{"formula": "oxygen interstitial (O_i) in amorphous In-Zn oxide with In:Zn = 1:1", "case": "site where the defect resides as a peroxide in charge state 0, first O coordinated by Zn (1.96, 2.09 Å), second O by Zn (2.06 Å) and In (2.13 Å), Fermi level at the conduction band minimum, relative to ½O2", "xc": "HSE", "remark": "a learned potential made the glass; not checked against measurements, and a related check on crystals missed; one site in one model", "formation energy (charge 0) [eV]": 0.93, "formation energy (charge -2) [eV]": -0.04}
{"formula": "Ru2Al3", "sg": "I4/mmm", "case": "Ni migration by the vacancy mechanism, on Al's site, paired with a vacancy of Al", "xc": "r²SCAN", "remark": "not checked against measurements; an upper bound; activation energies built on it missed their lab check", "migration barrier (within the (001) plane) [eV]": 0.97, "upper bound on the migration barrier (in all three dimensions) [eV]": 2.55, "top of the highest hop in which the guest moves (above the lowest guest-vacancy pair) [eV]": 0.49}
{"formula": "bare W(110)", "case": "reaction Me* + H* → CH4 (ligand's removal by adsorbed hydrogen; following CH4 → Me* + H*), 1.13 nm² cell", "xc": "rev-vdW-DF2//r2SCAN+rVV10", "remark": "not checked against measurements", "reaction energy (to the separated products) [eV]": 0.96, "reaction energy (to the adsorbed products, before desorption) [eV]": 0.84, "desorption energy of the gaseous product [eV]": 0.11}
{"formula": "(101) surface of α-cristobalite SiO2 with a single-silanol density of 4.9 nm⁻²", "case": "etch step (*NH)SiF(CH3)2 + HF(g) + NH3(g) → *NH2 + NH3(g) + SiF2(CH3)2(g) (HF breaking the last Si-N back bond, with NH3 as the proton's relay), A_cell = 1.63 nm²", "xc": "rev-vdW-DF2//r2SCAN+rVV10", "remark": "r2SCAN+rVV10 missed its lab check on barriers; a higher saddle may lie on the way", "transition-state energy (relative to the separated reactants) [eV]": -0.92, "reverse barrier (from the adsorbed products) [eV]": 0.29}
{"formula": "θ-aluminium oxide", "case": "F–Hf defect pair (F_O–Hf_Al), charge -1, spin 1/2, on the O site with 3 Al at a mean 1.83 Å and the Al site with 6 O at a mean 1.93 Å, about C1 symmetry, nucleus: Al with 5 O at 1.85 to 2.03 Å, 2.86 Å from the atom with the most spin", "xc": "HSE", "quadrupole coupling eQVzz/h of ²⁷Al [MHz]": -4.35, "field-gradient asymmetry η": 0.31, "net spin on the atom (in its Voronoi cell) [electrons]": 0.150, "net s spin on the atom (in its PAW sphere) [electrons]": 0.027, "net p spin on the atom (in its PAW sphere) [electrons]": 0.032, "net d spin on the atom (in its PAW sphere) [electrons]": 0.009}
{"formula": "GaN (space group P63mc) doped with 1.2×10²¹ cm⁻³ P (2.78% of the N sublattice)", "case": "regularly spaced neutral dopants, constrained to the pristine r2SCAN cell, no SO coupling", "xc": "LAK on r2SCAN geometries", "remark": "the same calculation in HSE06 missed its lab check", "calculated change in the band gap on doping (between the host-like band edges) [eV]": -0.219}
{"formula": "subsurface interstitial H under the Ti(0001) surface", "case": "1.9 H atoms/nm², most stable site 2.15 to 4.3 Å deep", "xc": "BEEF-vdW on rescaled rev-vdW-DF2 geometries", "remark": "the same calculation in rev-vdW-DF2 missed its lab check on pure metals; magnetic, but relaxed without spin", "energy relative to H on the surface [eV]": 0.65}
{"formula": "reactant complex (RC) of the protolysis Al(C2H5)2I(g) + HI(g) → Al(C2H5)I2(g) + C2H6(g)", "case": "spin-zero state", "xc": "ωB97X-D3(BJ)", "H-C distance (bond that the reaction forms) [Å]": 4.40, "H-C Mayer bond order (bond that the reaction forms)": 0.00}
{"formula": "reaction Al(CH3)(Cp)* → Al(CH3)* + (Cp)* on Al/Cu-terminated θ-CuAl2(101)", "xc": "rev-vdW-DF2", "Al-C distance in the transition state (breaking bond) [Å]": 2.97, "magnitude of the transition state's imaginary frequency (rigid slab) [cm-1]": 88, "net Bader charge on the adsorbate in the transition state [e]": -0.06, "zero-point correction to the forward barrier [eV]": -0.01}
{"formula": "MgO", "sg": "Fm-3m", "case": "Co on Mg's site, charge 0, spin 3/2, about D2h symmetry, nucleus: O with 5 Mg at 2.09 to 2.10 Å and 1 Co at 2.12 Å, 2.12 Å from the atom with the most spin, mean of 2 alike", "xc": "DD-PBE0 on HSE06 geometries", "isotropic ¹⁷O hyperfine coupling a [MHz]": -11.0, "axial ¹⁷O hyperfine coupling b (A∥ = a + 2b) [MHz]": -2.36, "quadrupole coupling eQVzz/h of ¹⁷O [MHz]": -1.04, "net spin on the atom (in its Voronoi cell) [electrons]": 0.042}
{"formula": "gas-phase dipolar dissociation GaCl2(NiPr2) + e⁻ → GaCl2⁻ + NiPr2⁺ (rearranged) + e⁻", "xc": "B2GP-PLYP-D3(BJ)//ωB97X-D3(BJ)", "remark": "not checked against measurements", "thermochemical threshold energy at 0 K [eV]": 4.82}
{"formula": "gaseous WCl5(OH2)", "case": "name: aquapentachlorotungsten", "xc": "binary-encounter-Bethe (BEB) theory on G0W0 levels//ωB97X-D3(BJ)", "remark": "not checked against measurements", "total electron-impact ionization cross section at 70 eV [Å²]": 25.0, "total electron-impact ionization cross section at 100 eV [Å²]": 24.0, "total electron-impact ionization cross section at 200 eV [Å²]": 18.7, "total electron-impact ionization cross section at 500 eV [Å²]": 10.8, "total electron-impact ionization cross section at 1000 eV [Å²]": 6.49}
{"formula": "Al(CH3)2Cl* → Al(CH3)Cl* + CH3* step on a mixed Al/Ni-terminated NiAl(110) slab carrying 2.4 co-adsorbed acac per nm²", "case": "1.64 nm² cell, acac: acetylacetonate", "xc": "rev-vdW-DF2", "remark": "this method missed its lab check on clean surfaces' barriers; the saddle has no imaginary mode on a rigid slab", "activation barrier from the adsorbed reactant [eV]": 0.52, "energy of the transition state relative to the gas-phase reactant [eV]": -0.56}
{"formula": "hydrogen interstitial close to the amorphous HfO2/amorphous In2O3 interface", "case": "z = 3.2 Å into a-In2O3 (z = 0 at interface 1), nearest bonded atoms 1 O at q = +1 and 1 In at q = -1", "xc": "TASK", "remark": "one site in one model; one charge is only metastable; not converged with the cell's size; the same calculation in HSE06 missed its lab check", "transition level above valence band of amorphous In2O3 (+1/-1) [eV]": 3.01}
{"formula": "bixbyite indium sesquioxide", "sg": "Ia-3", "case": "Al replacing In, charge +1, C2 symmetry, atom: the defect's Al, with 6 O as neighbours", "xc": "r²SCAN", "on-site force constant (stiffest axis, with all other atoms held) [eV/Å²]": 14.3, "on-site force constant (middle axis, with all other atoms held) [eV/Å²]": 11.4, "on-site force constant (softest axis, with all other atoms held) [eV/Å²]": 10.6}
{"formula": "bond-breaking step CH3OH* → CH3* + OH* on Mo(110) with a pre-adsorbed (EtCp) layer of 2.3 nm⁻²", "case": "slab cell with a surface area of 1.75 nm²", "xc": "RPBE//rev-vdW-DF2", "remark": "it binds differently on the clean surface; the clean surface's cell may differ in width", "energy of the transition state less that on the clean surface, both relative to the gas [eV]": 0.64}